According to r2SCAN+rVV10, cubic InSb(110) grown on hexagonal CdSe(10-10) has a work of separation of 0.345 J/m², a shortest distance across of 2.67 Å and an interface dipole of -0.363 eV. At the r2SCAN+rVV10 level, hexagonal Sc2O2S(0001) grown on cubic NaBr(100) shows a work of separation of 0.265 J/m², a shortest distance across of 2.72 Å and an interface dipole of 0.0524 eV. At the r2SCAN+rVV10 level, Pnma PbBr2(001) on F-43m InP(111)B shows a work of separation of 0.443 J/m², a shortest distance across of 2.59 Å and an interface dipole of -0.573 eV. According to r2SCAN+rVV10, rhombohedral B13C2(01-12) grown on tetragonal MnIr(112) has a work of separation of 4.99 J/m², a shortest distance across of 2.03 Å and a contact potential of 0.827 eV. At the r2SCAN+rVV10 level, orthorhombic PbZrO3(100) grown on cubic RuSi(110) shows a work of separation of 1.03 J/m², a shortest distance across of 1.73 Å and an interface dipole of -1.11 eV. At the r2SCAN+rVV10 level, cubic Xe(110) grown on cubic ScPtSb(110) shows a work of separation of 0.233 J/m², a shortest distance across of 3.20 Å and an interface dipole of -1.07 eV. According to r2SCAN+rVV10, rhombohedral KNdS2(0001) grown on hexagonal MoTe2(0001), coincidence cell 2 has a work of separation of 0.214 J/m², a shortest distance across of 3.46 Å and an interface dipole of -1.89 eV. According to r2SCAN+rVV10, Os(0001) on KBr(110) (rock salt structure) (remark: this method failed a lab check: a work of adhesion's change between two substrates) has a work of separation of 0.570 J/m², a work of adhesion (at most twice the metal's surface energy) of 0.567 J/m² and a contact angle of 148 degrees.